Simulation summary

Task: estimate the ωB97M-V//ωB97X-D3(BJ) result for the gas-phase dissociation SiH2(NEtMe)⁺ → SiH2⁺ + NEtMe (remark: not checked against measurements).
Answer: ΔE of dissociation at 0 K 5.75 eV

Q: What does r²SCAN+rVV10//rev-vdW-DF2 give for the elementary step MoCl2* + * → MoCl* + Cl* on tetragonal MoSi2(112) with Si termination (remark: the same calculation in rev-vdW-DF2 missed its lab check)?
A: The reaction barrier measured from the adsorbed reactant is 0.85 eV.

Task: estimate the DFT-HSE06 result for interstitial Ti (Ti_i) diffusion in diamond cubic elemental silicon (Fd-3m) (path: the lowest for long-range travel, charge +1).
Answer: activation energy for migration 1.92 eV

Q: What does ωB97M-V//ωB97X-D3(BJ) give for SiH3N(CH3)2 + SiH2Cl2 → CH3N(CH3)SiH2SiHCl2 + H2 (silylation, gas phase) (remark: not checked against measurements)?
A: The activation enthalpy at 298 K relative to the separated reactants on the singlet surface is 223.2 kJ mol⁻¹.

Task: estimate the RPBE result for a periodically ordered alloy containing 1 Fe_Al per 8 Al lattice sites in aluminium nitride (P63mc) (wurtzite-type, uncharged Al7FeN8 cell in space group P3m1, [0001] tensile loading with all other stresses relaxed to zero).
Answer: true stress σ at a tensile strain of 1% 2.93 GPa, true stress σ at a tensile strain of 2.5% 7.43 GPa, true stress σ at a tensile strain of 5% 14.9 GPa, true stress σ at a tensile strain of 7.5% 21.9 GPa, true stress σ at a tensile strain of 10% 27.9 GPa and true stress σ at a tensile strain of 12.5% 32.4 GPa

Q: What does optB88-vdW//rev-vdW-DF2 give for cyclo[CCCH2CH2CH(O)CHCH2CH2]_ads → cyclo[CCCH2CH2CCH(O)CH2CH2]_ads + H_ads at the iridium (211) surface (remark: not checked against measurements)?
A: The reaction energy with each species adsorbed separately is 0.13 eV.

Task: estimate the r²SCAN+rVV10 result for the reaction HfCl4 → HfCl3* + Cl* (dissociative adsorption) on Mo(110), with half a layer of O in threefold hollows (2×1) (1.12 nm² cell) (remark: other bonds change too).
Answer: ΔZPE‡ from the initial state of the path -0.01 eV, ZPE(TS) − ZPE(separated reactants) 0.02 eV and ZPE(product) − ZPE(separated reactants) 0.02 eV

Task: estimate the PBEsol + Boltzmann transport result for RuSi(110) surface, CsCl prototype, beneath a thin Al2O3 film quenched from the melt (layer coverage 52 nm⁻², mean over 2 configurations, surface supercell area 96 Å²) (remark: the same calculation in r2SCAN missed its lab check on pure metals; a learned potential made the layer; a wider cell would probably scatter more).
Answer: non-specularity 1 − p of electron scattering (0 if specular) 0.475, Δρ·d per surface, thick-film limit, averaged over current directions 14.74 μΩ cm nm, (ρ − ρ_bulk)·d per surface of a thick film, current parallel to [001] 12.99 μΩ cm nm and (ρ − ρ_bulk)·d per surface of a thick film, current parallel to [1-10] 16.49 μΩ cm nm

Q: What does HSE06-D3(BJ)//r²SCAN+rVV10 give for the reaction Mo(cht)(CO)3 → C10H7MoO3* + H* (by C-H scission; Mo(cht)(CO)3 = tricarbonyl(cycloheptatriene)molybdenum) on Cu2O(100) model of the Cu native oxide, with 5.6 bridging OH sites per nm² (slab cell with a surface area of 1.43 nm²) (remark: not checked against measurements)?
A: The energy change of reaction from isolated reactants to adsorbed products is 0.29 eV.

Q: What does rev-vdW-DF2 give for the reaction Ru(EtCp)2* → Ru(cyclo[C(CH2CH3)CCHCHCH])(EtCp)* + H* on Ru(10-15) precovered with 1.2 (EtCp) per nm² (lateral cell area: 1.69 nm²)?
A: The transition-state C–H bond length for the bond being broken is 1.49 Å, the transition-state imaginary-mode wavenumber with immobile slab atoms, sign dropped is 788 cm^-1 and the q_Bader(ads) at the TS is -0.59 e.

Task: estimate the PBE0-D3(BJ)/SMD//B3LYP-D4 result for HF-induced splitting of SiF3-OSi(OH)3 (SiO2 model cluster) at its Si–O bond under aqueous conditions (explicit solvation by 3 further H2O, 1 mol dm⁻³ etchant, by an associative mechanism) (remark: this method missed its lab check).
Answer: Gibbs free energy of the fourth transition state (Si-O bond cleavage) relative to the separated reactants at 25 °C 20.1 kJ mol⁻¹ and ΔG(separated reactants → product complex) at 25 °C 8.1 kJ mol⁻¹

Task: estimate the DFT-r2SCAN result for the hcp Ru(0001) / B32 LiAl(110) junction (listed from the bottom up, matched at 14:3 surface cells, strained by up to 2.2%, each crystal's close-packed rows turned from the last one's by 4°) (remark: this method missed its lab check; an idealized interface; a lower structure may exist).
Answer: interfacial work of adhesion, LiAl overlayer on Ru 3.30 J m-2

Q: What does r²SCAN-D4//ωB97X-D3(BJ) give for gaseous WH2F⁻ (quintet, anion of: fluorodihydridotungsten) (remark: the singlet is spin-contaminated, so the true gap may differ much)?
A: The electronic energy of the singlet state with respect to the quintet state is 0.52 eV.

Q: What does CCSD(T)//ωB97X-D3(BJ) give for gas-phase CO⁺ formation via e⁻ + InH3(CO) → InH3 + CO⁺ + 2e⁻ (remark: not checked against measurements)?
A: The thermodynamic threshold energy at 0 K is 14.22 eV.

Task: estimate the DD-RSH-CAM result for the Cl_i defect in ceria (ceric oxide) (remark: a lower state may be missing; a further charge may be stable; this method missed its lab check).
Answer: maximum stable charge state, q_max 5 e and lower end of the stable charge-state range -1 e

Task: estimate the DFT-r2SCAN result for Al on Zr's site next to interstitial H in HfZrO4 (Pc) (polar orthorhombic phase, Hf and Zr in alternate (001) planes, charge -2) (remark: such values missed their lab check, which had only other elements; the frozen core may make Hf's shifts 10 to 20% too large).
Answer: Hf 4f EB(defective) − EB(pristine) in the initial-state picture for an atom 2.6 Å from the defect centre -0.36 eV